DFT results

| Compound | Space group | System | Method | Remark | Result |
|---|---|---|---|---|---|
| tetragonal TiMnFe2Ir2Al2 | No. 115 | - | PBEsol+DMFT | - | largest screened d-shell local moment in the paramagnetic phase 3.237 μB; maximum equal-time d-shell moment 3.468 μB |
| CaMnOS | Cmc21 | neutral S vacancy, 32-atom cell | PBEsol+DMFT | not the ground state | largest screened d-shell local moment in the paramagnetic phase 4.828 μB; maximum equal-time d-shell moment 4.846 μB |
| monoclinic CaV4O10 (calcium vanadium oxide) | No. 6 | - | PBEsol+DMFT | - | largest screened d-shell local moment in the paramagnetic phase 0.989 μB; maximum equal-time d-shell moment 1.611 μB |
| RuRh8 intermetallic | - | slab cut parallel to the (100) plane, thickness ≈ 8 Å, indexed as {110} in the underlying cubic cell | PBEsol+DMFT | - | largest screened d-shell local moment in the paramagnetic phase 0.215 μB; maximum equal-time d-shell moment 1.637 μB; quasiparticle mass enhancement 1.256 |
| triclinic Mo3ReS6Te2 | No. 1 | chlorine dopant on a sulfur site (site 6 of 6), substitution level 1/12 | PBEsol+DMFT | - | largest screened d-shell local moment in the paramagnetic phase 0.143 μB; maximum equal-time d-shell moment 1.754 μB |
| tetragonal FeCo2Pt3Ni2 intermetallic | No. 99 | (110) slab, 3.8 Å thick | PBEsol+DMFT | - | largest screened d-shell local moment in the paramagnetic phase 2.868 μB; maximum equal-time d-shell moment 2.994 μB |
| monoclinic MoOCl3 (molybdenum trichloride oxide) | No. 14 | - | PBEsol+DMFT | - | largest screened d-shell local moment in the paramagnetic phase 0.911 μB; maximum equal-time d-shell moment 1.732 μB |
| Zr3Pd4P2As2 | I-42m | - | PBEsol+DMFT | - | largest screened d-shell local moment in the paramagnetic phase 0.014 μB; maximum equal-time d-shell moment 0.834 μB |
| rhombohedral ZrTi2VN4 (zirconium titanium vanadium nitride) | No. 166 | (11-20) slab, 4.5 Å thick | PBEsol+DMFT | - | largest screened d-shell local moment in the paramagnetic phase 0.328 μB; maximum equal-time d-shell moment 1.771 μB; quasiparticle mass enhancement 1.192 |
| hexagonal ordered W0.2Mo0.8N | No. 187 | neutral nitrogen vacancy (site 2 of 3), supercell of 40 atoms | PBEsol+DMFT | - | largest screened d-shell local moment in the paramagnetic phase 0.134 μB; maximum equal-time d-shell moment 1.717 μB |
| Hf2S | P63/mmc | Pd substituting for Hf, 1 in 16 | PBEsol+DMFT | - | largest screened d-shell local moment in the paramagnetic phase 0.057 μB; maximum equal-time d-shell moment 0.815 μB |
| orthorhombic Zr2MoSi6 (zirconium molybdenum silicide) | No. 21 | (001) slab, 6.7 Å thick | PBEsol+DMFT | - | largest screened d-shell local moment in the paramagnetic phase 0.007 μB; maximum equal-time d-shell moment 1.730 μB; quasiparticle mass enhancement 1.017 |
| tetragonal Co2CuAl2 intermetallic | No. 139 | (110) slab, 6.0 Å thick | PBEsol+DMFT | - | largest screened d-shell local moment in the paramagnetic phase 0.757 μB; maximum equal-time d-shell moment 1.532 μB; quasiparticle mass enhancement 2.131 |
| Cu2CrSe4 (copper chromium selenide) | - | aluminum dopant on a copper site in a sheet, substitution level 1/8 | PBEsol+DMFT | - | largest screened d-shell local moment in the paramagnetic phase 1.129 μB; maximum equal-time d-shell moment 2.137 μB |
| Mg14MnBi | P-6m2 | neutral Mn-on-Mg antisite (next to 1 Bi, 10 Mg and 1 Mn), 32-atom cell | PBEsol+DMFT | - | largest screened d-shell local moment in the paramagnetic phase 3.726 μB; maximum equal-time d-shell moment 3.801 μB |
| trigonal ordered Zr0.25Ti0.75Zn2 | No. 156 | - | PBEsol+DMFT | - | largest screened d-shell local moment in the paramagnetic phase 0.997 μB; maximum equal-time d-shell moment 1.929 μB |